In2GaAs2P5 (R3m, rhombohedral) was studied in DFT-r2SCAN, where its formation energy equals -0.06 eV per atom.
Within PET-MAD-S 1.6 (machine-learned potential), a 2D form of CuAlTe2 (+3% uniaxial strain in its plane, at right angles to a shortest lattice vector) is found to have an energy relative to the unstrained cell of 5.133 meV/atom and a uniaxial stress, positive in tension of 1.336 N/m.
Within DFT (LDA), RbVCrO6 (Imma) is found to have a mean electron effective mass of 0.50 electron masses.
HfGeO4 (I41/a) was studied in revPBE (remark: doubtful), where its hole mass (harmonic mean over directions) equals 1.500 m_e.
Within DFT-PBE, Ruddlesden-Popper Sr2HfO4 (-1% uniaxial strain along [100]) is found to have an energy relative to the unstrained cell of 1.252 meV/atom and a uniaxial stress, positive in tension of -2.460 GPa.
Within DFT-r2SCAN, NiAuIn (P3m1, trigonal) is found to have a volume of 16.8 Å³ per atom.
In3PSb2 (I-4m2, tetragonal) was studied in MACE-MPA-0 (machine-learned potential) (remark: without LO-TO splitting), where its highest zone-center phonon frequency equals 274 cm⁻¹.
Within PET-OMat-S (machine-learned potential), TmNi2B2C (I4/mmm) is found to have a volume of 10.7 Å³ per atom.
A 2D form of InI (+1.6% biaxial strain in its plane) was studied in HSEsol, where its ionization potential equals 5.23 eV.
Within GFN1-xTB (tight binding), AlB7N8 (Fmm2, orthorhombic) (at 1 GPa) (remark: doubtful) is found to have a hole mass (harmonic mean over directions) of 1.024 m_e.
Within DFT-PBEsol, NbCrN2 (P4/mmm, tetragonal) (+3% uniaxial strain along [100]) is found to have a net magnetic moment of 0.60 μB per atom.
Within MACE-MPA-0 (machine-learned potential), Cd6S5Se (Cm, monoclinic) (+3% biaxial strain in the (001) plane) is found to have an energy relative to the unstrained cell of 8.234 meV/atom and a mean in-plane stress, positive in tension of 1.629 GPa.
NaFe2F6 (P42/mnm) was studied in DFT-r2SCAN, where its largest spin moment on one atom equals 4.020 μB.
PdNi6AuIn4 (Pmm2, orthorhombic) (-0.8% biaxial strain in the (001) plane) was studied in DFT-PBE, where its density of states within about 0.4 eV of the Fermi level equals 0.748 states/eV per atom, its energy relative to the unstrained cell equals 1.062 meV/atom and its mean in-plane stress, positive in tension equals -1.404 GPa.
CoRu2 (P-3m1, trigonal) (on the lattice of CoAl2) was studied in DFT-r2SCAN, where its net magnetic moment equals 0.83 μB per atom.
SnGeO2 (P4/nmm, tetragonal) (+1.6% biaxial strain in the (001) plane) was studied in LDA (VWN), where its mean electron effective mass equals 0.29 electron masses.